Computed values

amorphous ternary oxide containing indium and zinc in a mole ratio of 1 to 2, H atom (neighbours Zn at 1.66 Å (which has 3 O), Zn at 1.80 Å (4 O); nearest O at 2.38 and 2.61 Å) at interstitial H (charge 0; as H on metal; nearest metals Zn at 1.7 Å, Zn at 1.8 Å, Zn at 2.5 Å, Zn at 3.1 Å and In at 3.3 Å) | LAK on r2SCAN geometries (remark: a learned potential made the glass; the structure isn't a minimum in HSE06; this form is never the stable one in HSE06) | s-projected atomic spin population (PAW sphere): 0.077 electrons
a-InGaZnO4, O atom (neighbours Zn at 1.85 Å (which has 4 O), Zn at 1.98 Å (4 O), Zn at 2.00 Å (4 O), In at 2.26 Å (6 O); 2.45 Å from the defect) at interstitial H (charge 0; as H on metal; nearest metals Zn at 1.8 Å, Zn at 2.4 Å, Ga at 2.4 Å, In at 2.5 Å and In at 2.9 Å) | DFT-r2SCAN (remark: a learned potential made the glass; this form is never the stable one in HSE06) | s-projected atomic spin population (PAW sphere): 0.003 electrons | atomic p spin population (PAW sphere): 0.082 electrons
amorphous In-Ga oxide (In:Ga = 1:1), Ga atom (neighbours O at 1.86, 1.87, 1.90, 1.94 and 2.22 Å; nearest metal Ga at 3.15 Å; 4.26 Å from the defect) at an O vacancy holding one H (charge 0; as H on metal; the missing O was bonded to 3 In; nearest metals In at 1.9 Å, In at 2.1 Å, Ga at 3.2 Å, In at 3.3 Å and In at 3.5 Å) | DFT-r2SCAN (remark: a learned potential made the glass; it may ionize in a larger cell; this form is never the stable one in HSE06) | s-projected atomic spin population (PAW sphere): 0.005 electrons | atomic p spin population (PAW sphere): 0.005 electrons | l = 2 spin population in the atom's PAW augmentation sphere: 0.002 electrons
amorphous phase of In-Ga-Zn-O with 3:1:2 cation stoichiometry, Ga atom (neighbours O at 1.85, 1.87 and 1.89 Å; nearest metal Zn at 2.89 Å; 1.78 Å from the defect) with the most spin in its sphere at an O vacancy holding one H (charge 0; as H on metal; the missing O was bonded to 3 In and 1 Ga; nearest metals Zn at 1.7 Å, Ga at 1.8 Å, In at 2.5 Å, Zn at 2.9 Å and Zn at 3.5 Å) | HSE06 on r2SCAN geometries (remark: a learned potential made the glass; this form is never the stable one in HSE06) | s-projected atomic spin population (PAW sphere): 0.085 electrons | atomic p spin population (PAW sphere): 0.097 electrons | l = 2 spin population in the atom's PAW augmentation sphere: 0.013 electrons
amorphous phase of In-Ga-Zn-O with 1:3:6 cation stoichiometry, In atom (neighbours O at 2.09, 2.11, 2.13, 2.16 and 2.27 Å; nearest metal Ga at 2.94 Å; 3.9 Å from the defect) at an O vacancy (charge +1; the missing O was bonded to 2 Ga and 1 Zn; nearest metals Ga at 1.5 Å, Ga at 1.6 Å, Zn at 3.0 Å, Zn at 3.1 Å and Zn at 3.5 Å) | HSE06 on r2SCAN geometries (remark: a learned potential made the glass; this form is never the stable one in HSE06) | s-projected atomic spin population (PAW sphere): 0.005 electrons | atomic p spin population (PAW sphere): 0.002 electrons | l = 2 spin population in the atom's PAW augmentation sphere: 0.001 electrons
amorphous phase of In-Ga-Zn-O with 4:2:3 cation stoichiometry, In atom (neighbours O at 2.14, 2.15, 2.16, 2.17, 2.21 and 2.27 Å; nearest metal Zn at 3.20 Å; 4.55 Å from the defect) at an O vacancy (charge +1; the missing O was bonded to 2 In and 2 Zn; nearest metals In at 1.9 Å, Zn at 2.2 Å, In at 2.3 Å, Zn at 2.6 Å and In at 3.4 Å) | LAK on r2SCAN geometries (remark: a learned potential made the glass; this form is never the stable one in HSE06) | s-projected atomic spin population (PAW sphere): 0.001 electrons | atomic p spin population (PAW sphere): 0.001 electrons | l = 2 spin population in the atom's PAW augmentation sphere: 0.001 electrons
amorphous phase of In-Ga-Zn-O with 4:1:1 cation stoichiometry, O atom (neighbours Ga at 1.88 Å (which has 5 O), In at 2.09 Å (4 O), In at 2.11 Å (6 O); 3.06 Å from the defect) at an O vacancy (charge +1; the missing O was bonded to 3 In and 1 Zn; nearest metals In at 2.2 Å, In at 2.3 Å, Zn at 2.6 Å, In at 2.6 Å and Ga at 3.3 Å) | DFT-r2SCAN (remark: a learned potential made the glass; it may ionize in a larger cell; this form is never the stable one in HSE06) | s-projected atomic spin population (PAW sphere): 0.005 electrons | atomic p spin population (PAW sphere): 0.034 electrons
amorphous phase of In-Ga-Zn-O with 1:2:1 cation stoichiometry, In atom (neighbours O at 2.08, 2.08, 2.09, 2.16 and 2.27 Å; nearest metal Zn at 2.96 Å; 4.05 Å from the defect) at interstitial H (charge 0; as H on metal; nearest metals Zn at 1.8 Å, Ga at 2.5 Å, Ga at 2.9 Å, Ga at 3.0 Å and Ga at 3.1 Å) | HSE06 on r2SCAN geometries (remark: a learned potential made the glass; this form is never the stable one in HSE06) | s-projected atomic spin population (PAW sphere): -0.001 electrons | atomic p spin population (PAW sphere): 0.000 electrons | l = 2 spin population in the atom's PAW augmentation sphere: 0.000 electrons
amorphous Ga-Zn oxide (Ga:Zn = 1:1), Ga atom (neighbours O at 1.84, 1.85, 1.89 and 1.89 Å; nearest metal Zn at 2.76 Å; 3.62 Å from the defect) at interstitial H (charge 0; as H on metal; nearest metals Zn at 1.8 Å, Zn at 1.9 Å, Zn at 3.0 Å, Ga at 3.2 Å and Zn at 3.3 Å) | HSE06 on r2SCAN geometries (remark: a learned potential made the glass; the structure isn't a minimum in HSE06; this form is never the stable one in HSE06) | s-projected atomic spin population (PAW sphere): -0.001 electrons | atomic p spin population (PAW sphere): -0.001 electrons | l = 2 spin population in the atom's PAW augmentation sphere: 0.002 electrons
amorphous In-Ga-Zn oxide (In:Ga:Zn = 3:2:1), O atom (neighbours Ga at 1.92 Å (which has 3 O), In at 2.16 Å (5 O), Zn at 2.19 Å (5 O), In at 2.32 Å (6 O); 3.04 Å from the defect) at an O vacancy holding one H (charge 0; as H on metal; the missing O was bonded to 2 In, 1 Ga and 1 Zn; nearest metals Ga at 1.9 Å, In at 2.4 Å, Zn at 2.5 Å, In at 2.6 Å and In at 3.6 Å) | HSE06 on r2SCAN geometries (remark: a learned potential made the glass; it may ionize in a larger cell; this form is never the stable one in HSE06) | s-projected atomic spin population (PAW sphere): 0.004 electrons | atomic p spin population (PAW sphere): 0.034 electrons
amorphous ternary oxide containing indium and gallium in a mole ratio of 2 to 1, In atom (neighbours O at 2.14, 2.15, 2.17, 2.19 and 2.21 Å; nearest metal Ga at 3.31 Å; 4.74 Å from the defect) at an O vacancy (charge +1; the missing O was bonded to 3 In; nearest metals In at 1.9 Å, In at 2.1 Å, In at 2.3 Å, In at 3.4 Å and In at 3.4 Å) | HSE06 on r2SCAN geometries (remark: a learned potential made the glass; this form is never the stable one in HSE06) | s-projected atomic spin population (PAW sphere): 0.005 electrons | atomic p spin population (PAW sphere): 0.003 electrons | l = 2 spin population in the atom's PAW augmentation sphere: 0.001 electrons
amorphous ternary oxide containing indium and zinc in a mole ratio of 1 to 3, Zn atom (neighbours O at 1.93, 1.95 and 1.98 Å; nearest metal Zn at 2.85 Å; 1.58 Å from the defect) at an O vacancy (charge +1; the missing O was bonded to 1 In and 3 Zn; nearest metals Zn at 1.6 Å, In at 2.1 Å, Zn at 2.1 Å, Zn at 2.5 Å and Zn at 3.1 Å) | HSE06 on r2SCAN geometries (remark: a learned potential made the glass; it may ionize in a larger cell; this form is never the stable one in HSE06) | s-projected atomic spin population (PAW sphere): 0.036 electrons | atomic p spin population (PAW sphere): 0.034 electrons | l = 2 spin population in the atom's PAW augmentation sphere: 0.008 electrons
a-Ga2O3, O atom (neighbours Ga at 1.83 Å (which has 4 O), Ga at 1.84 Å (3 O), Ga at 1.92 Å (5 O); 2.9 Å from the defect) at an O vacancy (charge +1; the missing O was bonded to 3 Ga; nearest metals Ga at 1.7 Å, Ga at 2.1 Å, Ga at 2.4 Å, Ga at 3.2 Å and Ga at 3.4 Å) | HSE06 on r2SCAN geometries (remark: a learned potential made the glass; this form is never the stable one in HSE06) | s-projected atomic spin population (PAW sphere): 0.010 electrons | atomic p spin population (PAW sphere): 0.038 electrons
amorphous phase of In-Ga-Zn-O with 1:1:2 cation stoichiometry, O atom (neighbours Ga at 1.87 Å (which has 3 O), Zn at 2.01 Å (4 O), Zn at 2.01 Å (4 O), In at 2.14 Å (6 O); 2.82 Å from the defect) at an O vacancy (charge +1; the missing O was bonded to 2 Ga and 1 Zn; nearest metals Ga at 1.5 Å, Ga at 1.8 Å, Zn at 2.0 Å, In at 3.2 Å and Zn at 3.2 Å) | DFT-r2SCAN (remark: a learned potential made the glass; the structure isn't a minimum in HSE06; this form is never the stable one in HSE06) | s-projected atomic spin population (PAW sphere): 0.004 electrons | atomic p spin population (PAW sphere): 0.064 electrons
amorphous In-Ga-Zn oxide (In:Ga:Zn = 1:4:1), O atom (neighbours Ga at 1.97 Å (which has 6 O), Ga at 2.00 Å (5 O), In at 2.11 Å (6 O), In at 2.30 Å (5 O); 3.09 Å from the defect) at an O vacancy (charge +1; the missing O was bonded to 1 In, 2 Ga and 1 Zn; nearest metals In at 2.1 Å, Ga at 2.4 Å, Zn at 2.6 Å, Ga at 2.8 Å and Zn at 3.2 Å) | LAK on r2SCAN geometries (remark: a learned potential made the glass; this form is never the stable one in HSE06) | s-projected atomic spin population (PAW sphere): 0.004 electrons | atomic p spin population (PAW sphere): 0.039 electrons
amorphous phase of In-Ga-Zn-O with 2:3:1 cation stoichiometry, Zn atom (neighbours O at 1.88, 1.91, 2.09 and 2.18 Å; nearest metal Ga at 2.90 Å; 5.64 Å from the defect) at an O vacancy holding one H (charge 0; as H on metal; the missing O was bonded to 1 In and 2 Ga; nearest metals In at 2.0 Å, Zn at 2.2 Å, In at 3.1 Å, Ga at 3.2 Å and Ga at 3.2 Å) | LAK on r2SCAN geometries (remark: a learned potential made the glass; this form is never the stable one in HSE06) | s-projected atomic spin population (PAW sphere): 0.006 electrons | atomic p spin population (PAW sphere): 0.020 electrons | l = 2 spin population in the atom's PAW augmentation sphere: 0.029 electrons
amorphous phase of In-Ga-Zn-O with 2:1:2 cation stoichiometry, Zn atom (neighbours O at 1.86, 1.90 and 1.97 Å; nearest metal Ga at 2.83 Å; 2.01 Å from the defect) at an O vacancy (charge +1; the missing O was bonded to 1 In, 1 Ga and 1 Zn; nearest metals Ga at 1.7 Å, Zn at 2.0 Å, In at 2.1 Å, In at 3.3 Å and Zn at 3.4 Å) | DFT-r2SCAN (remark: a learned potential made the glass; the structure isn't a minimum in HSE06; this form is never the stable one in HSE06) | s-projected atomic spin population (PAW sphere): 0.004 electrons | atomic p spin population (PAW sphere): 0.026 electrons | l = 2 spin population in the atom's PAW augmentation sphere: 0.024 electrons
amorphous ternary oxide containing gallium and zinc in a mole ratio of 1 to 2, Ga atom (neighbours O at 1.84, 1.85, 1.88 and 1.95 Å; nearest metal Zn at 2.81 Å; 2.1 Å from the defect) at an O vacancy holding one H (charge 0; as H on metal; the missing O was bonded to 3 Ga; nearest metals Ga at 1.7 Å, Ga at 1.9 Å, Ga at 2.1 Å, Zn at 2.6 Å and Zn at 3.4 Å) | LAK on r2SCAN geometries (remark: a learned potential made the glass; it may ionize in a larger cell; this form is never the stable one in HSE06) | s-projected atomic spin population (PAW sphere): 0.009 electrons | atomic p spin population (PAW sphere): 0.013 electrons | l = 2 spin population in the atom's PAW augmentation sphere: 0.009 electrons
amorphous ternary oxide containing indium and gallium in a mole ratio of 1 to 5, Ga atom (neighbours O at 1.90, 1.92, 1.97 and 2.01 Å; nearest metal Ga at 2.90 Å; 1.92 Å from the defect) with the most spin in its sphere at an O vacancy (charge +1; the missing O was bonded to 3 Ga; nearest metals Ga at 1.7 Å, Ga at 1.9 Å, Ga at 2.2 Å, Ga at 3.4 Å and Ga at 3.5 Å) | DFT-r2SCAN (remark: a learned potential made the glass; this form is never the stable one in HSE06) | s-projected atomic spin population (PAW sphere): 0.066 electrons | atomic p spin population (PAW sphere): 0.077 electrons | l = 2 spin population in the atom's PAW augmentation sphere: 0.012 electrons
amorphous Ga-Zn oxide (Ga:Zn = 1:5), Zn atom (neighbours O at 1.88, 1.91 and 1.96 Å; nearest metal Zn at 2.99 Å; 2.03 Å from the defect) at an O vacancy (charge +1; the missing O was bonded to 1 Ga and 2 Zn; nearest metals Ga at 1.7 Å, Zn at 1.9 Å, Zn at 2.0 Å, Ga at 3.1 Å and Zn at 3.2 Å) | DFT-r2SCAN (remark: a learned potential made the glass; this form is never the stable one in HSE06) | s-projected atomic spin population (PAW sphere): 0.002 electrons | atomic p spin population (PAW sphere): 0.014 electrons | l = 2 spin population in the atom's PAW augmentation sphere: 0.015 electrons
amorphous phase of In-Ga-Zn-O with 1:1:4 cation stoichiometry, Zn atom (neighbours O at 2.02, 2.03, 2.03 and 2.07 Å; nearest metal Zn at 2.88 Å; 1.96 Å from the defect) at an O vacancy (charge +1; the missing O was bonded to 1 Ga and 2 Zn; nearest metals Ga at 1.8 Å, Zn at 2.0 Å, Zn at 2.3 Å, Zn at 3.1 Å and Zn at 3.1 Å) | LAK on r2SCAN geometries (remark: a learned potential made the glass; this form is never the stable one in HSE06) | s-projected atomic spin population (PAW sphere): 0.003 electrons | atomic p spin population (PAW sphere): 0.008 electrons | l = 2 spin population in the atom's PAW augmentation sphere: 0.015 electrons
amorphous ternary oxide containing indium and gallium in a mole ratio of 3 to 1, O atom (neighbours Ga at 1.92 Å (which has 5 O), In at 2.11 Å (6 O), In at 2.14 Å (6 O), In at 2.63 Å (6 O); 2.02 Å from the defect) at an O vacancy (charge +1; the missing O was bonded to 3 In and 1 Ga; nearest metals Ga at 1.7 Å, In at 1.9 Å, In at 2.4 Å, In at 3.2 Å and Ga at 3.4 Å) | HSE06 on r2SCAN geometries (remark: a learned potential made the glass; it may ionize in a larger cell; this form is never the stable one in HSE06) | s-projected atomic spin population (PAW sphere): 0.005 electrons | atomic p spin population (PAW sphere): 0.035 electrons
amorphous ternary oxide containing gallium and zinc in a mole ratio of 5 to 1, Ga atom (neighbours O at 1.86, 1.88, 1.89 and 1.90 Å; nearest metal Ga at 2.95 Å; 4.06 Å from the defect) at an O vacancy (charge +1; the missing O was bonded to 3 Ga; nearest metals Ga at 1.9 Å, Ga at 2.1 Å, Ga at 2.2 Å, Zn at 2.9 Å and Ga at 3.0 Å) | LAK on r2SCAN geometries (remark: a learned potential made the glass; it may ionize in a larger cell; this form is never the stable one in HSE06) | s-projected atomic spin population (PAW sphere): 0.007 electrons | atomic p spin population (PAW sphere): 0.004 electrons | l = 2 spin population in the atom's PAW augmentation sphere: 0.001 electrons
amorphous In-Ga oxide (In:Ga = 1:2), Ga atom (neighbours O at 1.89, 1.91, 1.92, 1.95 and 1.96 Å; nearest metal Ga at 2.93 Å; 4.8 Å from the defect) at an O vacancy (charge +1; the missing O was bonded to 1 In and 3 Ga; nearest metals Ga at 1.8 Å, Ga at 1.8 Å, Ga at 2.3 Å, In at 2.8 Å and Ga at 3.1 Å) | DFT-r2SCAN (remark: a learned potential made the glass; this form is never the stable one in HSE06) | s-projected atomic spin population (PAW sphere): 0.002 electrons | atomic p spin population (PAW sphere): 0.002 electrons | l = 2 spin population in the atom's PAW augmentation sphere: 0.001 electrons